Formula & System & Functional & Remark & Result \\
\hline
aminated m-HfO₂(001) with 3.8 bridging NH₂/nm² and 3.8 bridging OH/nm² & HfCl4 adsorbed on a full inhibitor layer of aniline (bound by aniline + NH2* → C6H6N* + NH3; 3.8 per nm²), 1.06 nm² cell, gas at 10 Pa & transition-state theory on HSE06-D3(BJ)//r²SCAN+rVV10 & not checked against measurements; the slab has a lower form; with estimated vibrations & log10 of the equilibrium fractional coverage by the intact molecule, ignoring reactions (250 °C) -5.1 \\
NH-terminated TiN(111) (a full NH monolayer on the sites of the next N layer) & MoF6 adsorbed, 0.93 nm² cell & transition-state theory on r²SCAN+rVV10 & not checked against measurements; crowded by its periodic images; the adsorbed molecule is an ion & Arrhenius activation energy of molecular desorption (250 °C) 2.01 eV; log10 of the prefactor of molecular desorption in s⁻¹ (250 °C) 15.0; log10 of the rate constant of molecular desorption in s⁻¹ (150 °C) -8.9; log10 of the rate constant of molecular desorption in s⁻¹ (250 °C) -4.3; log10 of the rate constant of molecular desorption in s⁻¹ (350 °C) -1.2; log10 of the rate constant of molecular desorption in s⁻¹ (450 °C) 1.0 \\
amorphous SiO₂ with 4.1 OH/nm² & tetrakis(dimethylamido)hafnium adsorbed on a full inhibitor layer of octylphosphonic acid (bound by OctPO3H2 + OH* → PC8H18O3* + H2O; 4.1 per nm²), 1.45 nm² cell & r²SCAN+rVV10 & not checked against measurements; one patch of a glass that a learned potential made; the slab has a lower form & molecular adsorption energy (negative if bound) -0.80 eV \\
clean (111) facet of Cu & (1,3-cyclohexadiene)(methylcyclopentadienyl)iridium adsorbed, 0.88 nm² cell & r²SCAN+rVV10 & - & molecular adsorption energy (negative if bound) -0.92 eV \\
Ru(0001) with a (2×2) overlayer of 0.25 ML O in hcp hollow sites & reaction Ru(tmm)(CO)3 → Ru(tmm)(CO)2* + CO* (Ru(tmm)(CO)3 = tricarbonyl(trimethylenemethane)ruthenium) at a full inhibitor layer of aniline (bound by aniline → C6H6N* + ½ H2; 4.0 per nm²), less one molecule per cell,, 1.76 nm² cell & rev-vdW-DF2//r²SCAN+rVV10 & not checked against measurements; a higher saddle may lie on the way; from a constrained structure, not a true saddle; the top may be a constrained point on the way into the layer & transition-state energy (relative to the separated reactants) -0.17 eV; shift of the transition-state energy by the inhibitor (inhibited less uninhibited surface, each at its best site) 2.20 eV \\
bare W(110) & reaction Mo(MeCp)(CO)2(NO) → O* + C8H7MoNO2* (Mo(MeCp)(CO)2(NO) = dicarbonyl(methylcyclopentadienyl)(nitrosyl)molybdenum) at a full inhibitor layer of aniline (bound by aniline → C6H6N* + ½ H2; 2.7 per nm²), 1.48 nm² cell, gas at 10 Pa & transition-state theory on optB88-vdW//r²SCAN+rVV10 & not checked against measurements; a product has no bond to the surface, and might desorb; from a constrained structure, not a true saddle; the top is only an upper limit; the top may be a constrained point on the way into the layer; with estimated vibrations & log10 of the net rate per site in s⁻¹, ignoring competing reactions (150 °C) 4.2 \\
Mo(110)-(2×1)-O (0.5 ML, threefold hollow sites) & tricarbonyl(trimethylenemethane)ruthenium adsorbed on a full inhibitor layer of aniline (bound by aniline → C6H6N* + ½ H2; 3.9 per nm²), less one molecule per cell,, 1.82 nm² cell & transition-state theory on r²SCAN+rVV10 & not checked against measurements; with estimated vibrations & Arrhenius activation energy of molecular desorption (250 °C) 0.49 eV; log10 of the prefactor of molecular desorption in s⁻¹ (250 °C) 17.6; log10 of the rate constant of molecular desorption in s⁻¹ (150 °C) 11.7; log10 of the rate constant of molecular desorption in s⁻¹ (250 °C) 12.8 \\
θ-TaN(0001), with a full layer of NH in the places of the next N & reaction N-H* + SiMe3(NMe2) → N-SiMe3* + HNMe2 (SiMe3(NMe2) = (dimethylamino)trimethylsilane), 0.89 nm² cell, gas at 10 Pa & transition-state theory on optB88-vdW//r²SCAN+rVV10 & not checked against measurements; a structure isn't fully relaxed; its electronic state is in doubt & Arrhenius activation energy of desorption of the gaseous product (250 °C) 0.42 eV; log10 of the rate constant of desorption of the gaseous product in s⁻¹ (250 °C) 11.9 \\